Simulation summary

orthorhombic BeSiN2 (Pna21), temperature: 2400 | PET-MAD, by classical dynamics | mean αL (300–2400 K) from uMLIP molecular dynamics: 9.2 ppm/K